(11-20) CdSnMoO6 surface (P312), 5.3 Å thick; HSE06@PBE; calculated bandgap energy 4.14 eV
HfZrSe2Te2 (C2/m); rev-vdW-DF2; lowest Γ-point phonon frequency excluding acoustic modes (imaginary reported as negative) 57.91 cm^-1
(1 0 1) HfWO4 surface (P4/mmm), 8.6 Å thick; PET-OMat-S (machine-learned potential); surface energy σ 1.06 J m-2
AgSb2AlSe5 (P3m1), atomically thin sheet, 1-layer slab; optB88-vdW; D(E) averaged from about 0.2 eV below to about 0.2 eV above EF 0.229 states/eV per atom
SrLaI4, (001)-oriented film, approximately 9 Å thick, with Se on the outermost I sites; revPBE+D3(BJ); D(E) averaged from about 0.2 eV below to about 0.2 eV above EF 0.313 states/eV per atom
MgCuP (Pnma), neutral Va_Cu defect, 24 atoms/cell; r2SCAN; average nearest-neighbor outward relaxation at the defect site -0.040 Å; largest host-atom relaxation distance 0.142 Å
ScAlN2 (P3m1), neutral Cu interstitial, 36-atom cell; PBEsol; calculated E_LUMO − E_HOMO 0.000 eV
CrO3 (Ama2), neutral O vacancy (site 1 of 3), 32-atom cell, O-rich; r2SCAN+rVV10 (remark: doubtful); formation enthalpy 1.21 eV
(1 1 0) vanadium surface (Im-3m), 12.6 Å thick; EAM (force field); surface energy σ 2.12 J m-2 [observed: V (bcc, Im-3m): mean surface energy 2.5 J/m²]
AgBS2 (I-42d); PBE; Voigt–Reuss–Hill shear modulus 27.17 GPa; VRH-averaged elastic modulus E 74.22 GPa; C11 139.6 GPa; C12 75.89 GPa
Ti3W3Al2C4 (P-3m1), Fe substituting for Al, 25% Fe; r2SCAN; D(E) averaged from about 0.4 eV below to about 0.4 eV above EF 0.359 states/eV per atom; spin polarization near EF -0.78 %; total spin moment ms of the cell 2.093 Bohr magnetons; max. atomic spin moment ms 2.697 Bohr magnetons
Cd4Zn2TeS5 (C2); HSE06@PBE; calculated bandgap energy 1.92 eV
Ga10AlInP10As2 (P1), neutral P vacancy (site 6 of 10), 24-atom cell; r2SCAN+D3(BJ)-ATM; calculated E_LUMO − E_HOMO 0.000 eV
zinc-blende HfC (F-43m), (110) surface, 8.8 Å film; PET-OMat-S (machine-learned potential); surface energy σ 1.87 J m-2 [observed: HfC (phase not stated): mean surface energy 1.825 J/m² (1773 K, multiphase equilibrium)]
NiAg3 (P4/mmm); PBE (remark: doubtful: it includes the strain energy of another functional's geometry); formation energy from the elements 0.18 eV atom⁻¹
(0 0 1) rocksalt nickel oxide surface, 12.6 Å thick; revPBE (remark: not the ground state; doubtful); magnetic moment 0.86 μB per atom